HSE06 on r2SCAN geometries predicts that an O atom (bonded to 3 Ga; 3.90 Å from the defect) at interstitial H (charge -1; as a hydroxyl; nearest metals Ga at 2.4 Å, Ga at 2.5 Å, Ga at 2.6 Å, Ga at 3.0 Å and In at 3.1 Å) in amorphous In-Ga-Zn oxide (In:Ga:Zn = 1:4:1) (remark: such values missed their lab check; a learned potential made the glass; metals trap two of the electrons, and in HSE06 such forms are almost never as stable as charge +1) has a nuclear quadrupole coupling constant C_Q of ¹⁷O of 4.32 MHz.

r2SCAN+rVV10 on r2SCAN geometries predicts that one impact of a neutral 25 eV Ar atom on unterminated amorphous Al₂O₃ (incidence along the surface normal, lateral distance 0.83 Å to the O atom 1.5 Å below the top and 1.21 Å to the Al atom 1.9 Å below the top, slab temperature 0 K) (remark: not checked against measurements; one trajectory, not a mean; a learned potential made the glass) has a permanent energy change of the relaxed substrate and any sputtered or scattered species at rest, referenced to the unbombarded substrate and free projectile of 1.29 eV.

ωB97M-V/SMD//B3LYP-D4 gives the rupture of the Ti–O linkage of Ti(OSiH₃)₂(OH)–OSiH₃ (a molecular model of titanium silicate) on reaction with H₃PO₄ in water (plus 3 explicit H2O, etchant conc. 1 M, route beginning with attachment of the incoming group to the metal) (remark: this method missed its lab check; no saddle was found, so a constrained structure stands in for it; includes the metal's uptake of water; the metal may hold too few waters; forms with a further bridge, which can be much lower, were left out) a Gibbs energy ΔG of the Ti–O bond-breaking transition state TS3 at 25 °C referenced to infinitely separated reactants of 24.5 kJ mol⁻¹.

PBEsol ΔSCF on HSE06 geometries predicts that an N atom (bonded to 1 Al at 1.81 Å and 2 Ga at 1.85 Å; 3.7 Å from the defect's centre; 1.0 Å into the Al0.25Ga0.75N from the interface at the N face (000-1) of Al0.25Ga0.75N) at an N vacancy (charge -1; 2.3 Å into the amorphous Si3N4 from the interface at the N face (000-1) of Al0.25Ga0.75N) in a stack of Si₃N₄/Al₀.₂₅Ga₀.₇₅N stack with interfaces on the polar Al₀.₂₅Ga₀.₇₅N faces (remark: atoms' shifts narrowly missed their lab check; one small model of the interface; includes a wider rearrangement of the stack; a bond of the stack has broken; a lower structure may be missing) has a final-state shift ΔE_fin(N 1s) relative to the defect-free Al₀.₂₅Ga₀.₇₅N interior mean of 0.07 eV.

r2SCAN+rVV10 on rev-vdW-DF2 geometries gives an ordered monolayer of the alcohol C18H38O (R-OH → RO* + ½ H2, R = octadecyl) on bare Al(111) surface (coverage 3.63 molecules nm⁻², 1 per surface cell) (remark: this kind of calculation missed its lab check; such changes were mostly too negative; a thicker slab binds a little more weakly) a WF shift vs. uncoated substrate of -1.54 eV.

r²SCAN predicts that the H_i defect in amorphous In-Ga-Sn-Zn oxide (In:Ga:Sn:Zn = 2:1:1:2) (averaged over the O sites of 2 In + 1 Ga type) (remark: a learned potential made the glass; not checked against measurements) has a ΔE relative to the O-site average, q = +1 of -0.09 eV.

HSE predicts that Be on Ga's site next to Zr on Ga's site in β-Ga2O3 in C2/m (charge +1, spin 1/2, on the Ga site with 4 O at a mean 1.84 Å and the Ga site with 6 O at a mean 2.00 Å, about C1 symmetry, nucleus: Ga with 4 O at 1.83 to 1.88 Å, 3.35 Å from the atom with the most spin) (remark: the isotropic part lacks core polarization) has an A_iso(⁶⁹Ga) of -3.26 MHz and a b(⁶⁹Ga) (axial hf term, A∥ = a + 2b) of 0.42 MHz.

HSE predicts that C on O's site next to Ti on Hf's site in HfO2 in Pca21 (charge -1, spin 1/2, on the O site with 3 Hf at a mean 2.10 Å, about C1 symmetry, nucleus: O with 3 Hf at 2.04 to 2.13 Å, 2.92 Å from the atom with the most spin) (remark: this charge is never the stable one; the electron may be partly the host's own) has a l = 1 component of the spin population in the atom's PAW sphere of 0.011 electrons.

optB88-vdW//rev-vdW-DF2 predicts that Al(CH3CH(CH2)CH3)(dmap) adsorbed on Al/Cu-terminated η2-CuAl(001) (axes b < c < a) (dmap: 1-dimethylamino-2-propoxide) (remark: the same calculation in rev-vdW-DF2 missed its lab check) has a formation energy with Al(s), CH₄(g), H₂O(g), NH₃(g) and H₂(g) as reference species of 3.32 eV.

GGA-PBEsol gives the band of the C-C stretch of CH3 bonded to C (mixed with the antisymmetric Si-N stretch of NH bonded to two Si; the higher in wavenumber of 2 such; one mode per cell) at the reacting site after the step Ru(dmbd)(CO)3 → Ru(dmbd)(CO)2* + CO (dmbd = 2,3-dimethylbutadiene) on β-phase Si₃N₄ (0001) surface with areal densities of 6.0 NH₂/nm² and 6.0 NH/nm² (computational cell 1.5 nm² in area) (remark: the product may have lower forms) an average bond length for the stretching mode of 1.496 Å.

r2SCAN+rVV10//rev-vdW-DF2 predicts that the decomposition of adsorbed Mo(cyclo[CCHCHCHCH]) to an adsorbed molybdenum atom and adsorbed cyclo[CCHCHCHCH] on the silicon-terminated (110) surface of Mo₅Si₃ (remark: this method puts whole depositions too far uphill) has a reaction energy at infinite separation of the adsorbed species of 1.70 eV.

HSE gives a Si dangling bond (backed by two O and one Si) with added Br near the interface of SiO2 on Si(001) (model 2) (d_int = 0.9 Å (in a-SiO₂, from interface #1)) (remark: one site in one model; its depth differs with its charge) a total spin magnetization in charge state 0 of 0.00 Bohr magnetons, a d(Br–Si), shortest bond of the Br atom, q = 0 of 2.244 Å and an IAO charge on the bromine atom (q = 0) of -0.23 e.

HSE predicts that P incorporated on the Si sublattice (P_Si) in zircon (ZrSiO₄) (charge -2, spin 1/2, about C1 symmetry, nucleus: O with 1 Si at 1.66 Å and 2 Zr at 2.08 to 2.31 Å, 2.87 Å from the atom with the most spin) (remark: this charge is never the stable one) has an oxygen-17 hyperfine interaction tensor eigenvalue closest to zero of -12.8 MHz, a ¹⁷O A-tensor eigenvalue of intermediate magnitude of -13.0 MHz, an oxygen-17 hyperfine interaction tensor eigenvalue farthest from zero of -18.5 MHz and a core-polarization contribution to the ¹⁷O isotropic hyperfine coupling constant of 1.04 MHz.

r2SCAN on HSE06 geometries predicts that Se on O's site in monoclinic ZrO2 in P21/c (charge +3, spin 1/2, on the O site with 3 Zr at a mean 2.09 Å, about C1 symmetry, nucleus: O with 4 Zr at 2.12 to 2.31 Å, 2.94 Å from the atom with the most spin) (remark: this charge is never the stable one) has a quadrupolar coupling constant χ of oxygen-17 of -0.73 MHz and a net spin within the atom's Voronoi cell of 0.028 electrons.

r2SCAN+rVV10 predicts that a single In adatom on free-standing pristine monolayer 1H-MoS₂ under 2% biaxial tensile strain (at the saddle point for penetration through the sheet) has an E_def of the sheet of 6.89 eV.

rev-vdW-DF2 predicts that SiHCl₃/PtSi(011) (b < a < c setting, Si-terminated) with 17.7 Pt/nm² preadsorbed (slab area 1.58 × 10⁻¹⁴ cm² per cell) (remark: this method missed its lab check on clean surfaces; an adsorbed state may be short-lived; it may split as it lands) has an adsorption energy, with more negative values meaning stronger binding of -0.65 eV.